First-principles data

formula, space group, system, theory, remark, result
SiC, F-43m, "in shear on (111) along [1-10], other stresses relaxed", DFT-r2SCAN, -, "lowest phonon frequency (over a small supercell's wavevectors without the translations, negative if imaginary, at 31.5% shear strain) 7.19 THz"
the gas-phase ligand exchange Si(OCH3)4 + AlH3 → SiH(OCH3)3 + AlH2(CH3O), -, -, PBE0-D3(BJ)//ωB97X-D3(BJ), not checked against measurements; the saddle lies below the separated products, "activation enthalpy at 298 K (from separated reactants, singlet path) -33.4 kJ/mol"